When F on O's site next to interstitial F in bixbyite In2O3 (Ia-3) (charge +1, spin 1/2, about C1 symmetry, nucleus: In with 6 O at 2.08 to 2.26 Å, 2.16 Å from the atom with the most spin) is calculated with PBEsol on HSE06 geometries, the NQCC of ¹¹⁵In is 227 MHz and the net spin within the atom's Voronoi cell is -0.004 electrons.
When the gas-phase dissociation RhCl2(OH) → RhCl2 + OH is calculated with PBE0-D3(BJ)//ωB97X-D3(BJ) (remark: not checked against measurements; a ground state's spin is unsure), the 0 K bond dissociation energy is 2.10 eV.
When the reaction O-H* + MoO2Cl2 → O-MoOCl2(OH)* on TiN(111), with a full layer of O in the places of the next N, and H on one O in three (0.93 nm² cell, gas at 10 Pa) is calculated with transition-state theory on rev-vdW-DF2//r2SCAN+rVV10 (remark: this method missed its lab check on sticking probabilities; crowded by its periodic images; the adsorbed molecule is an ion), the log k (base 10, k in s⁻¹) for the surface reaction from the adsorbed state at 250 °C is 12.7.
When rock salt GaN with In on 41.7% of the cation sites (stress-free, one quasi-random Ga28In20N48 cell) is calculated with r2SCAN+rVV10 (remark: this method missed its lab check), the ΔE relative to wurtzite is 660.2 meV per formula unit.
When the gas-phase oxidative addition CoCp(CO) + H2O → CoHCp(OH)(CO) is calculated with transition-state theory with Eckart tunneling on ωB97M-V//ωB97X-D3(BJ) (remark: this method missed its lab check on rates; needs a change of spin, so may be far slower; may be far slower at low pressure), the common logarithm of the limiting high-pressure second-order rate constant in cm³/(molecule·s) at 100 °C via the singlet pathway is -30.0, the common logarithm of the limiting high-pressure second-order rate constant in cm³/(molecule·s) at 200 °C via the singlet pathway is -26.7, the common logarithm of the limiting high-pressure second-order rate constant in cm³/(molecule·s) at 300 °C via the singlet pathway is -24.5 and the common logarithm of the limiting high-pressure second-order rate constant in cm³/(molecule·s) at 400 °C via the singlet pathway is -22.9.
When the isolated neutral Mg–Te diatomic system (lowest electronic state found, spin-unrestricted) is calculated with scalar-relativistic r2SCAN (remark: spin-contaminated, so the true ground state's may differ), the number of excess majority-spin electrons at a distance of 0.6 Å is 0.00.
When t-phase HfO₂ (space group P42/nmc) with 6.25 cation% Al and 6.25 cation% Ta (stress-free, one quasi-random Hf28Al2Ta2O64 cell) is calculated with DFT (PBEsol) (remark: not checked against measurements; the tetragonal cell is distorted, and is tetragonal only on average), the one third of the trace of the optical dielectric tensor is 5.01.
We ran binary-encounter-Bethe (BEB) theory on Hartree-Fock orbitals with an ωB97M-V threshold on gaseous NiCl2(AsH3) (name: (arsine)dichloronickel) (remark: not checked against measurements; its ionization threshold is unsure; Hartree-Fock's electronic state may differ from DFT's) and found that its electron-impact TICS at 10 eV is 0.0110 Å², its electron-impact TICS at 12 eV is 0.234 Å², its electron-impact TICS at 15 eV is 1.90 Å², its electron-impact TICS at 20 eV is 5.20 Å², its electron-impact TICS at 30 eV is 9.53 Å² and its electron-impact TICS at 50 eV is 13.0 Å².